{"compound": "non-crystalline InGaZnO4", "system": "O atom (bonded to 2 Ga and 1 Zn; 2.71 Å from the defect) at an O vacancy (charge 0; the missing O was bonded to 1 Ga and 3 Zn; nearest metals Ga at 1.5 Å, Zn at 1.5 Å, Zn at 2.6 Å, Zn at 2.7 Å and Ga at 3.6 Å)", "method": "LAK on r2SCAN geometries", "remark": "such values missed their lab check; a learned potential made the glass", "¹⁷O quadrupole coupling constant (C_Q) [MHz]": 5.40}